Calculations on the point defect Sb(Bi)⁰ in a sheet of BiSbSeTe₂ (35-atom supercell) with hybrid DFT (HSE06) (remark: doubtful) yield an ionization potential (IP) of 5.6 eV.

Calculations on the point defect La(Th) in ThSc₃As₄ (Pm3̄m, #221) (1/4 substitution) with PET-OMat-S (machine-learned potential) yield a substitutional energy of 0.0 eV.

With DFT-PBEsol, we obtain for the tetragonal tungsten silicide (110) surface (6.9 Å thick layer) (remark: doubtful: it includes the strain energy of another functional's geometry) a surface energy of 2.5 J/m^2.

With PBE+D3(BJ), we obtain for a nanosheet of InGaSe₂ (P6₃mc, #186) (1 ML) (remark: doubtful) a harmonic mean of the directional hole effective masses of 3.410 m_e.

With DFT-PBE, we obtain for the point defect V(S)⁰ in Mg₂SSe (I4̄m2, #119) (32-atom supercell, referenced to the pure elements) an E_form of 4.3 eV.

Calculations on the titanium monosilicide (010) surface (Cmmm, #65) (8.3 Å thick layer) with DFT-PBEsol yield a DOS near EF (about ±0.2 eV) of 0.854 states/eV per atom.

Calculations on the Al₂CS (112̄0) surface (R3m, #160) (10.4 Å thick layer) with DFT-PBEsol yield an electron affinity (EA) of 3.9 eV.

Calculations on CoNiB₂ (Pmc2₁, #26) with PET-OMat-S (machine-learned potential) yield a V/N of 8 Å^3/atom.

Calculations on the point defect Zr(Sn) (site 2 of 3) in HfSn₃O₈ (Pmmm, #47) (1/6 substitution) with DFT (r2SCAN) yield a computed widest DOS gap near the Fermi level EF of 2.543 eV and a computed ε(lowest unoccupied) − ε(highest occupied) of 2.543 eV.

Calculations on the TiCrC₂ (112̄0) surface (R3̄m, #166) (7.3 Å thick layer) with DFT-PBEsol (remark: doubtful) yield a DOS near EF (about ±0.2 eV) of 0.564 states/eV per atom.

With rev-vdW-DF2, we obtain for the point defect Sb(Se) (site 3 of 5) in Pt₃SSe₅ (P3m1, #156) (20% Sb-doped) a DOS near EF (about ±0.4 eV) of 0.308 states/eV per atom.

With DFT (LDA), we obtain for the point defect Sbᵢ⁰ in BiSbTe₂ (P3m1, #156) (36-atom supercell, referenced to the pure elements) (remark: doubtful: it includes the strain energy of another functional's geometry) an E_form of 2.2 eV.